Computed values

At the Stillinger-Weber (force field) level, Hg5ZnSe2Te4 (space group P3m1) shows a C44 of 14.27 GPa, a Poisson's ratio (Voigt–Reuss–Hill average) of 0.344, a polycrystalline longitudinal sound velocity of 2.972 km/s, a speed of sound (shear waves, polycrystal) of 1.451 km/s and a θ_D from elastic constants of 154.7 K.
According to rVV10+SOC, MgPdCuGa (space group F-43m) has a C44 of 55.01 GPa and a Poisson's ratio (Voigt–Reuss–Hill average) of 0.374.
At the PET-MAD-S 1.6 (machine-learned potential) level, LaMgAg2In2 (space group P-3m1) shows a C44 of 10.88 GPa, a Poisson's ratio (Voigt–Reuss–Hill average) of 0.369, a polycrystalline longitudinal sound velocity of 3.525 km/s, a speed of sound (shear waves, polycrystal) of 1.607 km/s and a θ_D from elastic constants of 188.5 K.
At the MACE-MPA-0 (machine-learned potential) level, WZnAl2 (space group I4/mmm) shows a C44 of 111.1 GPa, a Poisson's ratio (Voigt–Reuss–Hill average) of 0.325, a polycrystalline longitudinal sound velocity of 5.094 km/s, a speed of sound (shear waves, polycrystal) of 2.595 km/s and a θ_D from elastic constants of 356.6 K.
At the MACE-MPA-0 (machine-learned potential) level, Nb2Fe3Sn2 (space group R3m) shows a C44 of 71.92 GPa, a Poisson's ratio (Voigt–Reuss–Hill average) of 0.327, a polycrystalline longitudinal sound velocity of 5.778 km/s, a speed of sound (shear waves, polycrystal) of 2.931 km/s and a θ_D from elastic constants of 390.9 K.
At the SevenNet-l3i5 (machine-learned potential) level, Fe2Co3Si (space group P-3m1) shows a C44 of 74.60 GPa, a Poisson's ratio (Voigt–Reuss–Hill average) of 0.374, a polycrystalline longitudinal sound velocity of 6.761 km/s, a speed of sound (shear waves, polycrystal) of 3.038 km/s and a θ_D from elastic constants of 458.0 K.
At the PET-OMAD-S (machine-learned potential) level, Hf2TaC3 (space group I4/mmm) shows a C44 of 137.5 GPa, a Poisson's ratio (Voigt–Reuss–Hill average) of 0.224, a polycrystalline longitudinal sound velocity of 5.986 km/s, a speed of sound (shear waves, polycrystal) of 3.569 km/s and a θ_D from elastic constants of 517.6 K.
At the PET-OMat-S (machine-learned potential) level, La5YAu4Hg2 (space group I4mm) shows a C44 of 15.95 GPa, a Poisson's ratio (Voigt–Reuss–Hill average) of 0.360, a polycrystalline longitudinal sound velocity of 2.937 km/s, a speed of sound (shear waves, polycrystal) of 1.374 km/s and a θ_D from elastic constants of 152.7 K.
According to SevenNet-0 (machine-learned potential), ScZrZn2 (space group P4/mmm) has a C44 of 22.96 GPa, a Poisson's ratio (Voigt–Reuss–Hill average) of 0.444, a polycrystalline longitudinal sound velocity of 4.004 km/s, a speed of sound (shear waves, polycrystal) of 1.274 km/s and a θ_D from elastic constants of 162.1 K.
At the PBEsol level, LiHg2TlSe4 (space group I-42m) shows a C44 of 18.14 GPa, an ω_max(Γ) of the simulation cell of 341.1 1/cm, a Poisson's ratio (Voigt–Reuss–Hill average) of 0.357, a polycrystalline longitudinal sound velocity of 2.800 km/s, a speed of sound (shear waves, polycrystal) of 1.319 km/s and a θ_D from elastic constants of 145.9 K.
At the PBEsol level, Sc3O (space group P63/mcm) shows a C44 of 55.27 GPa, a Poisson's ratio (Voigt–Reuss–Hill average) of 0.235, a polycrystalline longitudinal sound velocity of 6.720 km/s, a speed of sound (shear waves, polycrystal) of 3.956 km/s and a θ_D from elastic constants of 500.8 K.
At the BLYP level, Ca3GeO5 (space group P-43m) shows a C44 of 29.42 GPa, a Poisson's ratio (Voigt–Reuss–Hill average) of 0.382, a polycrystalline longitudinal sound velocity of 6.038 km/s, a speed of sound (shear waves, polycrystal) of 2.640 km/s and a θ_D from elastic constants of 358.9 K.
According to MACE-MPA-0 (machine-learned potential), ScZrSnN (space group P63mc) has a C44 of 81.14 GPa, a Poisson's ratio (Voigt–Reuss–Hill average) of 0.263, a polycrystalline longitudinal sound velocity of 6.042 km/s, a speed of sound (shear waves, polycrystal) of 3.428 km/s and a θ_D from elastic constants of 439.3 K.
According to PET-MAD-S 1.6 (machine-learned potential), NaBaSF (space group P4/nmm) has a C44 of 23.28 GPa, a Poisson's ratio (Voigt–Reuss–Hill average) of 0.268, a polycrystalline longitudinal sound velocity of 4.336 km/s, a speed of sound (shear waves, polycrystal) of 2.441 km/s and a θ_D from elastic constants of 285.9 K.
At the MACE-MPA-0 (machine-learned potential) level, SrInB2O6 (space group R-3) shows a C44 of 27.29 GPa, a Poisson's ratio (Voigt–Reuss–Hill average) of 0.354, a polycrystalline longitudinal sound velocity of 5.570 km/s, a speed of sound (shear waves, polycrystal) of 2.646 km/s and a θ_D from elastic constants of 376.4 K.
At the SevenNet-0 (machine-learned potential) level, LaScPt2Zn (space group I-4m2) shows a C44 of 21.59 GPa, a Poisson's ratio (Voigt–Reuss–Hill average) of 0.418, a polycrystalline longitudinal sound velocity of 3.500 km/s, a speed of sound (shear waves, polycrystal) of 1.313 km/s and a θ_D from elastic constants of 160.8 K.
According to MACE-MPA-0 (machine-learned potential), ordered Ba0.8Ca0.2S (space group R-3m) has a C44 of 31.34 GPa, a Poisson's ratio (Voigt–Reuss–Hill average) of 0.257, a polycrystalline longitudinal sound velocity of 4.504 km/s, a speed of sound (shear waves, polycrystal) of 2.574 km/s and a θ_D from elastic constants of 269.4 K.
At the MACE-MPA-0 (machine-learned potential) level, NbAuAl2 (space group P4/mmm) shows a C44 of 30.61 GPa, a Poisson's ratio (Voigt–Reuss–Hill average) of 0.412, a polycrystalline longitudinal sound velocity of 4.716 km/s, a speed of sound (shear waves, polycrystal) of 1.827 km/s and a θ_D from elastic constants of 243.2 K.
According to Stillinger-Weber (force field), HgCd3S3Te (space group R3m) has a C44 of 27.30 GPa, a Poisson's ratio (Voigt–Reuss–Hill average) of 0.277, a polycrystalline longitudinal sound velocity of 4.018 km/s, a speed of sound (shear waves, polycrystal) of 2.231 km/s and a θ_D from elastic constants of 247.3 K.
At the HSE06 level, La2AuGe (space group Fm-3m) shows a C44 of 17.35 GPa, a Poisson's ratio (Voigt–Reuss–Hill average) of 0.366, a polycrystalline longitudinal sound velocity of 3.281 km/s, a speed of sound (shear waves, polycrystal) of 1.508 km/s and a θ_D from elastic constants of 168.5 K.
According to MACE-MPA-0 (machine-learned potential), TiNiIn (space group P-62m) has a C44 of 66.89 GPa, an ω_max(Γ) of the simulation cell of 228.4 1/cm, a Poisson's ratio (Voigt–Reuss–Hill average) of 0.349, a polycrystalline longitudinal sound velocity of 4.953 km/s, a speed of sound (shear waves, polycrystal) of 2.386 km/s and a θ_D from elastic constants of 316.2 K.
At the PET-OMat-S (machine-learned potential) level, CsMg2Cd2Bi3 (space group P4mm) shows a C44 of 4.10 GPa, a Poisson's ratio (Voigt–Reuss–Hill average) of 0.329, a polycrystalline longitudinal sound velocity of 2.032 km/s, a speed of sound (shear waves, polycrystal) of 1.025 km/s and a θ_D from elastic constants of 104.2 K.
According to PBEsol, LiCuSe (space group F-43m) has a C44 of 41.01 GPa, a Poisson's ratio (Voigt–Reuss–Hill average) of 0.279, a polycrystalline longitudinal sound velocity of 4.592 km/s, a speed of sound (shear waves, polycrystal) of 2.544 km/s and a θ_D from elastic constants of 335.5 K.
According to SevenNet-0 (machine-learned potential), HfZrWC2 (space group R3m) has a C44 of 87.37 GPa, a Poisson's ratio (Voigt–Reuss–Hill average) of 0.345, a polycrystalline longitudinal sound velocity of 5.539 km/s, a speed of sound (shear waves, polycrystal) of 2.692 km/s and a θ_D from elastic constants of 374.1 K.